DFT results

Crystal	Functional	d$_{min}$(C–Ru), adsorbate C to surface Ru [angstrom]	r$_{max}$(C–C), adsorbate-internal bonds [angstrom]
cyclo[C(CHCH)CCCHCH] adsorbed on Ru(10-15)	rev-vdW-DF2	2.02	1.48